TlTiSbO6 (P312) was studied in DFT (r2SCAN), where its shallow-donor binding energy in the hydrogenic effective-mass approximation equals 9.85 meV, its hydrogenic donor radius equals 32.1 Å and its static relative permittivity εr screening a point charge equals 22.8.

MgGa4As2S4 (I-42d) was studied in r2SCAN+rVV10, where its shallow-donor binding energy in the hydrogenic effective-mass approximation equals 29.7 meV, its hydrogenic donor radius equals 25.5 Å and its static relative permittivity εr screening a point charge equals 9.5.

Within DFT (r2SCAN), CdZn2SiAs2S2 (P-4m2, #115) is found to have a shallow-donor binding energy in the hydrogenic effective-mass approximation of 16.1 meV, a hydrogenic donor radius of 40.8 Å and a static relative permittivity εr screening a point charge of 10.9.

InOCl (Pmmn) was studied in r2SCAN+rVV10, where its shallow-donor binding energy in the hydrogenic effective-mass approximation equals 124.71 meV, its hydrogenic donor radius equals 8.6 Å and its static relative permittivity εr screening a point charge equals 6.9.

SrPbIn2Ge8N14 (P1, #1) was studied in DFT (r2SCAN), where its shallow-donor binding energy in the hydrogenic effective-mass approximation equals 6.9 meV, its hydrogenic donor radius equals 42.8 Å and its static relative permittivity εr screening a point charge equals 24.4.

magnesium thioindate (MgIn2S4) (Fd-3m, #227) was studied in r2SCAN+rVV10, where its shallow-donor binding energy in the hydrogenic effective-mass approximation equals 50.8 meV, its hydrogenic donor radius equals 12.6 Å and its static relative permittivity εr screening a point charge equals 11.2.

Within DFT (r2SCAN), LiSrCdInSe4 (I-4) is found to have a shallow-donor binding energy in the hydrogenic effective-mass approximation of 24.1 meV, a hydrogenic donor radius of 24.0 Å and a static relative permittivity εr screening a point charge of 12.4.

Within r2SCAN+rVV10, CdIn2SnP4 (I-4) is found to have a shallow-donor binding energy in the hydrogenic effective-mass approximation of 6.0 meV, a hydrogenic donor radius of 92.8 Å and a static relative permittivity εr screening a point charge of 13.0.

TlRaBiTeO6 (F-43m, #216) was studied in r2SCAN+rVV10, where its shallow-donor binding energy in the hydrogenic effective-mass approximation equals 2.8 meV, its hydrogenic donor radius equals 60.1 Å and its static relative permittivity εr screening a point charge equals 43.5.

Within r2SCAN+rVV10, CsAg2I3 (Cmcm, #63) is found to have a shallow-donor binding energy in the hydrogenic effective-mass approximation of 89.91 meV, a hydrogenic donor radius of 11.3 Å and a static relative permittivity εr screening a point charge of 7.8.

SrGeO2 (P21/m, #11) was studied in DFT (PBEsol), where its shallow-donor binding energy in the hydrogenic effective-mass approximation equals 109.4 meV, its hydrogenic donor radius equals 5.8 Å, its shallow-acceptor binding energy (hydrogenic effective-mass model) equals 122.1 meV, its effective Bohr radius of a hydrogenic acceptor equals 4.8 Å and its static relative permittivity εr screening a point charge equals 11.5.

Within DFT (PBEsol), RbNaDy2O4 (P63/mmc, #194) is found to have a shallow-donor binding energy in the hydrogenic effective-mass approximation of 40.8 meV, a hydrogenic donor radius of 11.8 Å and a static relative permittivity εr screening a point charge of 14.9.